r²SCAN+rVV10 predicts that a BaF2(110) (Fm-3m)/Fe(110) (Im-3m) stack (remark: this method missed its lab check) has a static εzz of the film (z along the normal) of 7.42.
r²SCAN+rVV10 gives Fd-3m La2Hf2O7(110) on Im-3m Mo(110) (remark: this method missed its lab check) a static εzz of the film (z along the normal) of 25.2.